Computed values

## L10 IrV (space group P4/mmm), (1 1 0) slab, 11.5 Å thick
MACE-MPA-0 (machine-learned potential) results
surface energy: 2.88 J/m²

## FeAl2F9 (space group P-3m1)
GGA-PBE results
shear modulus (Hill average): 61.93 GPa
Young's modulus (Hill average): 157.5 GPa
elastic constant C11: 193.0 GPa
elastic constant C12: 61.87 GPa

## trigonal Ga2SeS (space group P3m1), neutral sulfur vacancy defect (site 4 of 4), 48-site supercell
PBE+D3(BJ) results
mean outward shift of the defect site's first shell of neighbours: -0.318 Å
largest shift of a host atom: 0.318 Å

## In2CN (space group R-3m), neutral C vacancy, 28-atom cell
GGA-PBE results
density of states within about 0.4 eV of the Fermi level: 0.320 states/eV per atom